Formula	Symmetry	Theory	Magnitude of the valence-band spin splitting [meV]	Spin-splitting coefficient α_VB [eV Å]	Spin splitting of the conduction band [meV]	Spin-splitting parameter α of the conduction band [eV Å]
AuBiO3	Cmcm	r²SCAN + spin-orbit coupling	0.00	0.00	0.00	0.00